HSE06 gives hexagonal Mn2 O8 Sn3 (space group P6$_3$mc) an E$_f$ of -1.72 eV/atom.

r2SCAN predicts that NbFeSi (space group Pnma) has an E$_f$ of -0.56 eV/atom.

r2SCAN+rVV10 predicts that orthorhombic B2 N3 Th3 (space group Cmmm) has an E$_f$ of -1.48 eV/atom.

r2SCAN predicts that θ-TaN (space group P-6m2) has an E$_f$ of -1.34 eV/atom. Measurements on TaN (hexagonal) find a formation enthalpy of -251 kJ/mol (298 K).